DFT results

Formula & Space group & Method & Remark & Result \\
\hline
Al2GeSe & I-42d & r2SCAN+rVV10 with the gap of HSE06, with independent particles & - & film extinction coefficient at 633 nm 0.00; real part of the film's complex refractive index at 633 nm 3.35 \\
Heusler Co$_2$ZrSn & Fm$\bar{3}$m & r2SCAN, for the best-conducting or the mean polarisation & above a zero of ε1 at 0.65 eV that is too damped to count & lowest plasmon energy for the most conductive or the average polarisation 17.36 eV \\
V$_8$Ru & R$\bar{3}$ & r²SCAN & - & elastic shear modulus 51 GPa; elastic modulus 142 GPa \\
CuCNTe & R3m & HSE & - & theoretical electronic band gap 2.52 eV \\